{"compound": "Cu2Pt3", "space_group": "P-3m1, #164", "system": "with the lattice vectors of Cu2Al3", "method": "DFT (r2SCAN)", "density of states within about 0.2 eV of the Fermi energy [states/eV per atom]": 1.234}
{"compound": "Pb2Si", "space_group": "Imma, #74", "method": "DFT (r2SCAN)", "density of states within about 0.2 eV of the Fermi energy [states/eV per atom]": 0.480}
{"compound": "CaZn2AlSi", "space_group": "I-4m2, #119", "method": "hybrid DFT (HSE06)", "density of states within about 0.2 eV of the Fermi energy [states/eV per atom]": 0.150}
{"compound": "Ta2CrIr", "space_group": "P4/mmm, #123", "system": "-3.6% (001) biaxial strain, out-of-plane dimension fixed", "method": "DFT (LDA)", "density of states within about 0.2 eV of the Fermi energy [states/eV per atom]": 0.542, "average Fermi velocity [10⁵ m/s]": 4.257, "total energy per atom referenced to zero strain [meV/atom]": 74.72, "average in-plane stress (tensile positive) [GPa]": -24.48}